molybdenum thermal ALD on the Mo(110) surface by alternating MoO2Br2 and Al(CH3)3 pulses, doses: 10 Pa for 2 s then 100 Pa for 10 s, with 5 s purges; a mean-field microkinetic model on RPBE//rev-vdW-DF2 (worse than guessing on published processes) (remark: this model missed its lab check; saturation is unsure, as dense layers rebuild the surface; no growth of Mo, with solid C favoured; that may be false, as this functional puts deposition too far uphill); net growth per cycle (GPC) of Mo at 300 °C: 0.00 atoms/nm²